Ga<sub>3</sub>AlSb<sub>2</sub>As<sub>2</sub> (Pm, #6) was studied in LAK (remark: doubtful: it includes the strain energy of another functional's geometry), where its excess enthalpy over a mechanical mixture of Pm Ga<sub>3</sub>AlAs<sub>4</sub> and Pm Ga<sub>3</sub>AlSb<sub>4</sub> equals 29.32 meV per atom.